{"compound": "MgCd2NiO4", "space_group": "P3m1", "method": "r²SCAN", "calculated density [g/cc]": 5.597, "mean nearest-neighbour (NN) spacing [Å]": 2.027, "length of lattice vector a [Å]": 3.415, "unit-cell parameter c [Å]": 10.92, "average distance from the Ni site to its 4 nearest neighbors [Å]": 1.987}
{"compound": "Pb4C3Ge", "space_group": "P-4m2", "system": "+1% biaxial strain in the (001) plane", "method": "GGA-PBEsol", "average volume per atom [Å³/atom]": 21.6}